- ZnAl3 in P4/mmm, (110) surface, 6.0 Å film: HSE06 electronic density of states near the Fermi level (within about 0.2 eV) 0.431 states/eV per atom
- OSeZn2(110) in I-42d, 7.2 Å film: HSE12 calculated energy band gap 2.78 eV
- AuIn3Zr4 in P4/mmm: HSE06 electronic density of states near the Fermi level (within about 0.4 eV) 0.505 states/eV per atom
- Ga7N8Se in Cm, close pair: r2SCAN energy change ΔE on forming the pair from isolated defects -1.126 eV
- NbPdTi2 in P4/mmm: PBEsol atomic volume 15.9 Å^3/atom
- Pd2PtZr(001) in Cmcm, 6.9 Å film: SOGGA (remark: doubtful: it includes the strain energy of another functional's geometry) E_surf 1.95 J m⁻²
- Pt2Te3 in R-3m, substitutional Pd impurity at the Pt site (next to 6 Te), 1 in 16: PET-OMat-S (machine-learned potential) ΔE_sub 0.31 eV
- Cr3Pd2, (110) film, about 8 Å thick: HSE06 E_vac − E_F 4.87 eV